First-principles data

r2SCAN+rVV10 run on PaHSeBr [R3m] finished: reflectivity for light of wavelength 450 nm = 27 %, reflectivity for light of wavelength 550 nm = 23 %, reflectivity for light of wavelength 633 nm = 20 %, reflectivity for light of wavelength 650 nm = 19 %
DFT (r2SCAN) run on Nb2NiSi2 [Immm] finished: reflectivity for light of wavelength 450 nm = 49 %, reflectivity for light of wavelength 550 nm = 48 %, reflectivity for light of wavelength 633 nm = 50 %, reflectivity for light of wavelength 650 nm = 51 %
DFT (r2SCAN) run on LaCuSn [F4̄3m] finished: reflectivity for light of wavelength 450 nm = 45 %, reflectivity for light of wavelength 550 nm = 44 %, reflectivity for light of wavelength 633 nm = 46 %, reflectivity for light of wavelength 650 nm = 47 %
r2SCAN+rVV10 run on Ba2GaGeAs [P21/m] finished: reflectivity for light of wavelength 450 nm = 37 %, reflectivity for light of wavelength 550 nm = 38 %, reflectivity for light of wavelength 633 nm = 38 %, reflectivity for light of wavelength 650 nm = 37 %
DFT (r2SCAN) run on La₂PtCu₄Ge₃ [P4̄m2] finished: reflectivity for light of wavelength 450 nm = 46 %, reflectivity for light of wavelength 550 nm = 51 %, reflectivity for light of wavelength 633 nm = 56 %, reflectivity for light of wavelength 650 nm = 58 %
DFT (r2SCAN) run on AgSn [P21/m] finished: reflectivity for light of wavelength 450 nm = 70 %, reflectivity for light of wavelength 550 nm = 71 %, reflectivity for light of wavelength 633 nm = 72 %, reflectivity for light of wavelength 650 nm = 72 %
DFT (r2SCAN) run on dizirconium carbide (Zr₂C) [P3̄m1] finished: reflectivity for light of wavelength 450 nm = 35 %, reflectivity for light of wavelength 550 nm = 40 %, reflectivity for light of wavelength 633 nm = 47 %, reflectivity for light of wavelength 650 nm = 47 %
DFT (r2SCAN) run on BaMgRuIn₂ [P4/mmm] finished: reflectivity for light of wavelength 450 nm = 43 %, reflectivity for light of wavelength 550 nm = 43 %, reflectivity for light of wavelength 633 nm = 44 %, reflectivity for light of wavelength 650 nm = 43 %
DFT (r2SCAN) run on Cu₆AuGa₂ [Immm] finished: reflectivity for light of wavelength 450 nm = 57 %, reflectivity for light of wavelength 550 nm = 69 %, reflectivity for light of wavelength 633 nm = 79 %, reflectivity for light of wavelength 650 nm = 80 %
DFT (r2SCAN) run on HfNb₃Al₂C₂ [P3m1] finished: reflectivity for light of wavelength 450 nm = 46 %, reflectivity for light of wavelength 550 nm = 44 %, reflectivity for light of wavelength 633 nm = 47 %, reflectivity for light of wavelength 650 nm = 48 %
DFT (r2SCAN) run on EuPd2Cu3 [P6/mmm] finished: reflectivity for light of wavelength 450 nm = 50 %, reflectivity for light of wavelength 550 nm = 54 %, reflectivity for light of wavelength 633 nm = 57 %, reflectivity for light of wavelength 650 nm = 58 %
DFT (r2SCAN) run on Pd₂AgGa₂ [P4/mbm] finished: reflectivity for light of wavelength 450 nm = 51 %, reflectivity for light of wavelength 550 nm = 49 %, reflectivity for light of wavelength 633 nm = 48 %, reflectivity for light of wavelength 650 nm = 47 %